Q: What does DFT (PBEsol) give for a Nb-on-Zr substitution (Nb(Zr)) (site 2 of 2) in Zr3SiO8 (Cmmm) (1-in-6 replacement)?
A: The total spin moment per cell is 1 μB and the largest atomic spin magnetic moment is 0.656 μB.

Q: What does SevenNet-l3i5 (machine-learned potential) give for CaCdF4 (100) (C2/m) (film thickness 18.7 Å)?
A: The surface energy is 0.4 J/m2.

Task: estimate the DFT-LDA result for I substituting for Te (next to 2 Ag and 4 Sc) in NaAgSc2Te4 (P4/mmm) (1 in 16) (remark: doubtful: it includes the strain energy of another functional's geometry).
Answer: substitutional energy 0.0 eV

Q: What does RPBE give for SnGeO4 (001) (P2_1/c) (film thickness 9.8 Å) (remark: doubtful: it includes the strain energy of another functional's geometry)?
A: The surface energy is 1.1 J/m2.

Task: estimate the PET-MAD-S 1.6 (machine-learned potential) result for SnS2 (110) (I-42d) (film thickness 9.7 Å).
Answer: surface energy 0.6 J/m2

Task: estimate the MACE-MPA-0 (machine-learned potential) result for polar orthorhombic ZrO2 (100) (film thickness 10.6 Å).
Answer: surface energy 1.0 J/m2
Experiment gives ZrO2 (amorphous) a mean surface energy of 0.7 J/m² (surface enthalpy, derived from experimental data).

Q: What does DFT (PBE) give for low cristobalite (SiO2)?
A: The a-axis lattice constant is 5.083 Å and the cell parameter along the c axis is 7.098 Å.
Experimentally, it has a = 4.973, c = 6.926 Å (α-cristobalite).

Task: estimate the rSCAN result for a sheet of BN (P-6m2) (1 layer).
Answer: ionization potential (IP) 6.1 eV

Q: What does PBE+D3(BJ) give for ZrCl4 (P2/c)?
A: The computed E_g is 3.6 eV.

Task: estimate the PBE+D3(BJ) result for AlInPSb (Cm) (remark: doubtful: it includes the strain energy of another functional's geometry).
Answer: mixing energy relative to In2PSb and Al2PSb in the Cm structure 17.29 meV per atom

Task: estimate the HSE06 hybrid DFT result for a (110)-oriented film of Cs2PtBr6 (slab thickness of about 8 Å).
Answer: ionization potential (IP) 7.2 eV

Task: estimate the DFT (PBE) result for NiCu2 (Fmmm).
Answer: average volume per atom 12 Å^3/atom

Task: estimate the DFT (PBE) result for the (110) surface of AgSe (F-43m) (6.3 Å film).
Answer: surface energy 0.3 J/m2

Q: What does PBE+D3(BJ) give for a sheet of Hf4SeS3Te4 (P3m1) (1 layer)?
A: The formation energy from the elements is -1.1 eV per atom.

Task: estimate the PBEsol+D3 result for a neutral Cu-on-Ag antisite in AgCuO (Cmme) (24-atom cell, from the pure elements) (remark: doubtful: it includes the strain energy of another functional's geometry).
Answer: formation enthalpy 0.4 eV

Q: What does DFT (PBE) give for MnAs (100) (Pnma) (film thickness 8.1 Å) (remark: doubtful: it includes the strain energy of another functional's geometry)?
A: The surface energy is 1.5 J/m2.